Calculated properties

Cu2SiTe2Se (#36) was studied in DFT-r2SCAN (remark: signs depend on the cell's orientation), where its piezoelectric strain coefficient (d15) equals 2.4 pC/N, its piezoelectric strain coefficient (d24) equals 8.5 pC/N, its piezoelectric strain coefficient (d31) equals 2.2 pC/N, its piezoelectric strain coefficient (d32) equals -0.1 pC/N and its piezoelectric strain coefficient (d33) equals -4.8 pC/N.
Within DFT-r2SCAN, HfFeRuSi (#216) (remark: signs depend on the cell's orientation) is found to have a piezoelectric strain coefficient (d14) of 2.6 pC/N.
Within r2SCAN+U and PBEsol+U, Bi12MnO20 (#5) (remark: signs depend on the cell's orientation) is found to have a piezoelectric strain coefficient (d34) of 43.1 pC/N and a piezoelectric strain coefficient (d36) of 6.4 pC/N.
Within DFT-r2SCAN, SrAlSiN3 (#4) (remark: signs depend on the cell's orientation) is found to have a piezoelectric strain coefficient (d34) of 3.5 pC/N and a piezoelectric strain coefficient (d36) of -3.7 pC/N.